First-principles data

According to HSE06+BSE, HfO2 [Pmn2_1] (+2.25% shear, axes [100] and [010]) has a binding energy of the lowest direct exciton of 0.605 eV and a refractive index at 589 nm with excitons of 2.235. Experimentally, unstrained HfO2 (phase not stated) has a refractive index of 1.95 (infrared).
According to HISS, C5H5NO3 [P-1] has a mean electron effective mass of 2.65 m_e.
At the SevenNet-0 (machine-learned potential) level, CsLaTi2O6 [P4/mmm] (remark: without LO-TO splitting) shows a highest zone-center phonon frequency of 669 cm-1.
According to DFT (r2SCAN), Al3B3P4As2 [P3m1] has a lattice constant a of 3.585 Å, a lattice constant c of 18.04 Å, a density of 3.201 g/cm³ and a mean distance to the nearest neighbour of 2.125 Å.
At the hybrid DFT (HSE06) level, Y3Lu3Al2N [Fmm2] shows a volume of 23.7 Å³/atom.
At the DFT (r2SCAN) level, S [P3_221] ((11-20) biaxial strain, ε∥ = +4.5%, ε⊥ = 0) (remark: doubtful) shows a mean electron effective mass of 0.70 m_e.
According to DFT (r2SCAN), MgPb3Se2Te2 [Cmm2] (remark: doubtful) has a refractive index at 193 nm of 1.376.
According to r2SCAN+D3(BJ), C8O4Te2 [Pnnm] has a mean electron effective mass of 1.51 m_e.
According to PET-OMAD-S (machine-learned potential), Cd3ZnS3Te [P3m1] (external pressure of 4 GPa) has a volume of 23.8 Å³/atom.
At the MS-B86bl level, Ba2Bi2O7 [Imma] (remark: doubtful: it includes the strain energy of another functional's geometry) shows a formation energy of -1.55 eV/atom.
At the DFT (r2SCAN) level, NaLiHgTe2 [I-4m2] shows a volume of 29.4 Å³/atom.
At the DFT-PBEsol level, open-framework Si (Si24) [Cmcm] (under uniaxial strain of -0.8% in the [001] direction) shows a mean electron effective mass of 0.27 m_e. Measurements on unstrained Si (phase not stated) find an electron mass of 0.19 m_e (lowest value of the anisotropic mass).
At the DFT-PBEsol level, V2MoGe2Si4 [C2] (external pressure of 6 GPa) shows a volume of 13.0 Å³/atom.
According to hybrid DFT (HSE06), GaVO4 [Pnc2] has a calculated smallest direct gap of 3.656 eV.
According to WC, Nb2SiC [P6_3/mmc] (+1% (0001) biaxial strain) has a calculated band gap of 0.00 eV.
According to r2SCAN+rVV10, Mo4Se2TeS5 [Cm] has a volume of 20.5 Å³/atom.
At the DFT (r2SCAN) level, PdSn3 [Pmmn] (+1% biaxial strain in the (001) plane, other dimensions held) shows an energy relative to the unstrained cell of 1.959 meV/atom and a mean in-plane stress, positive in tension of 1.347 GPa.
According to TM, Ba2FePbO6 [Fm-3m] (at 12 GPa) (remark: not the ground state) has a volume of 13.0 Å³/atom.
According to optB88-vdW+SOC, Cs2RuF6 [P-3m1] has a net magnetic moment of 0.22 μB/atom.
According to hybrid DFT (HSE06), orthorhombic ZnSiN2 [Pna2_1] (+3.6% shear, axes [100] and [010]) has a calculated band gap of 4.81 eV.
At the HSE06+D3 level, CS2 [Cmce] ((010) biaxial strain, ε∥ = +4.5%, ε⊥ = 0) shows a mean distance to the nearest neighbour of 1.543 Å, a shortest distance from C to its first shell of neighbours of 1.543 Å and a longest distance from C to its first shell of neighbours of 1.543 Å.
According to DFT (r2SCAN), CaCu4SbAs [Cmmm] has a reflectance at 589 nm of 52.28 %, a refractive index at 589 nm of 3.504, an extinction coefficient at 589 nm of 3.014, a refractive index at 193 nm of 1.542 and an extinction coefficient at 193 nm of 1.980.
According to DFT-PBEsol, FeAlGe [Pnma] has a volume of 12.9 Å³/atom.
According to DFT (LDA), IrAl2BiO8 [Cmmm] (lattice fixed to that of IrIn2BiO8) has a density of states within about 0.4 eV of the Fermi level of 0.385 states/eV per atom, a spin polarisation near the Fermi level of -1.52 % and a largest spin moment on one atom of 0.593 μB.
At the DFT (r2SCAN) level, SiO2 [P2_12_12_1] (+1% (010) biaxial strain) shows a hole mass (harmonic mean over directions) of 1.813 m_e.
At the hybrid DFT (HSE06) level, AlGa [R-3m] (-1.5% (0001) biaxial strain) shows a calculated band gap of 0.00 eV.
At the hybrid DFT (HSE06) level, BaSrSnO4 [Cmcm] shows a calculated band gap of 4.47 eV.
At the RPA@PBEsol level, CrIr4 [I4/m] (remark: doubtful: it includes the strain energy of another functional's geometry) shows a formation energy of -0.15 eV/atom.
At the HSE06+D3 level, LuInCl2Br4 [C2] (lattice fixed to that of YLuCl2Br4) shows a calculated band gap of 3.97 eV.
At the LAK level, TaAg2Cu [P4/mmm] (remark: doubtful: it includes the strain energy of another functional's geometry) shows a formation energy of 0.39 eV/atom.
According to DFT-PBEsol, Zr3C2 [P4/mbm] has a volume of 13.2 Å³/atom.
At the HSE06+D3(BJ) level, NbSn2S6 [R-3] shows a density of states within about 0.2 eV of the Fermi level of 0.199 states/eV per atom.